1. Mn2FePtNi4Pd4 [P1]: hybrid DFT (HSE06) (remark: doubtful: it includes the strain energy of another functional's geometry) energy of mixing from Mn2FePtNi8 and Mn2FePtPd8 in the Cm structure -15.16 meV/atom